DFT results

trigonal ordered In0.5Ga0.5As (P3m1, trigonal), -1% isotropic strain within the (0001) plane
functional: DFT-PBEsol
remark: without LO-TO splitting
highest zone-center phonon frequency: 251 cm⁻¹